Calculated properties

When ZnNiFe₂N in Cmmm is calculated with r2SCAN meta-GGA, the elastic modulus c11 is 333 GPa, the elastic modulus c12 is 130 GPa, the elastic modulus c13 is 105 GPa, the elastic modulus c22 is 278 GPa, the elastic modulus c23 is 113 GPa and the elastic modulus c33 is 329 GPa.

When Li4Sr3Sb4 in Immm is calculated with r2SCAN+rVV10, the elastic modulus c44 is 23.7 GPa, the elastic modulus c55 is 30.3 GPa and the elastic modulus c66 is 38.7 GPa.